O vacancy near the a-Al2O3/SnO(001) interface, at a depth of 2.7 Å in the SnO from interface 1 by r2SCAN+rVV10 (remark: one site in one model; shallow levels aren't counted; includes a wider rearrangement of the stack; a lower state of another sort isn't counted) -> stable charge across the gap of SnO 2 e